Computed values

Q: What does ωB97M-V/SMD//B3LYP-D4 give for the 2nd intermediate in Si-Ge cleavage with NH2O⁻(aq) as the etching species and the SiH(GeH3)2-GeH3 cluster standing in for SiGe (3 further explicit waters, etchant at 1 mol/L, associative path; at this point: with the bond broken and a new group on the center)?
A: The Si(central)–Ge(leaving) Wiberg index is 0.22, the intrinsic atomic orbital partial charge on the central silicon atom is 0.67 e, the leaving Ge atom charge (IAO) is -0.33 e and the Wiberg bond order (WBO) of the new silicon–oxygen bond is 0.61.

Q: What does ωB97M-V/SMD//B3LYP-D4 give for TS1 of aqueous Si-Ge oxidation by HO2⁻ in the SiGe cluster model Si(GeH3)(OH)2-GeH3 (4 further explicit waters, etchant at 1 mol/L, multistep oxidation; at this point: Si-O forms)?
A: The Si(central)–Ge(leaving) Wiberg index is 0.91, the intrinsic atomic orbital partial charge on the central silicon atom is 1.15 e, the leaving Ge atom charge (IAO) is 0.16 e and the WBI of the forming Si–O bond is 0.19.

Q: What does ωB97M-V/SMD//B3LYP-D4 give for the aqueous-phase first transition state for Si-Ge bond cleavage of SiH2(OH)-GeH3, a SiGe cluster model, by OH⁻ in the presence of N(CH3)4⁺ (3 further explicit waters, etchant at 1 mol/L, its parts already together, associative path; at this point: Si-O forms and H transfer)?
A: The Si(central)–Ge(leaving) Wiberg index is 0.93, the intrinsic atomic orbital partial charge on the central silicon atom is 0.91 e, the leaving Ge atom charge (IAO) is 0.14 e and the WBI of the forming Si–O bond is 0.28.

Q: What does ωB97M-V/SMD//B3LYP-D4 give for the Si(GeH3)(SiH3)(OH)–GeH3 molecule in water (unreacted, with the bond to be attacked shown as a dash)?
A: The Si(central)–Ge(leaving) Wiberg index is 0.94, the intrinsic atomic orbital partial charge on the central silicon atom is 0.59 e, the leaving Ge atom charge (IAO) is 0.19 e, the highest occupied orbital eigenvalue ε_H is -9.068 eV and the E_LUMO (possibly a diffuse state) is 0.810 eV.

Task: estimate the ωB97M-V/SMD//B3LYP-D4 result for the first intermediate in the aqueous cleavage of the Si-Ge bond of Si(OH)-Ge at a corner of a ten-atom cage cut from silicon and capped with H, as on a (111) face, with Si elsewhere (a cluster model of SiGe) by HF (3 further explicit waters, etchant at 1 mol/L, associative path; at this point: adduct).
Answer: Si(central)–Ge(leaving) Wiberg index 0.65, intrinsic atomic orbital partial charge on the central silicon atom 0.87 e, leaving Ge atom charge (IAO) -0.18 e and Wiberg bond order (WBO) of the new silicon–fluorine bond 0.39

Task: estimate the ωB97M-V/SMD//B3LYP-D4 result for the intermediate in the aqueous oxidation of the Si-Ge bond of Si(OH)3-GeH3 (a cluster model of SiGe) by peracetic acid with HF (3 further explicit waters, etchant at 1 mol/L, its parts already together, multistep oxidation; at this point: adduct).
Answer: Si(central)–Ge(leaving) Wiberg index 0.81, intrinsic atomic orbital partial charge on the central silicon atom 1.57 e and leaving Ge atom charge (IAO) 0.10 e

Task: estimate the ωB97M-V/SMD//B3LYP-D4 result for the first transition state in the aqueous cleavage of the Si-Ge bond of SiH(GeH3)2-GeH3 (a cluster model of SiGe) by OH⁻ with N(CH3)4⁺ (3 further explicit waters, etchant at 1 mol/L, its parts already together, associative path; at this point: Si-O forms).
Answer: Si(central)–Ge(leaving) Wiberg index 0.98, intrinsic atomic orbital partial charge on the central silicon atom 0.27 e, leaving Ge atom charge (IAO) 0.23 e and WBI of the forming Si–O bond 0.14

Q: What does ωB97M-V/SMD//B3LYP-D4 give for the Si-Ge bond oxidation intermediate of SiH(OH)2-GeH3 (cluster model of SiGe) with ClO⁻ in aqueous solution (3 further explicit waters, etchant at 1 mol/L, multistep oxidation; at this point: adduct)?
A: The Si(central)–Ge(leaving) Wiberg index is 0.82, the intrinsic atomic orbital partial charge on the central silicon atom is 1.29 e and the leaving Ge atom charge (IAO) is 0.09 e.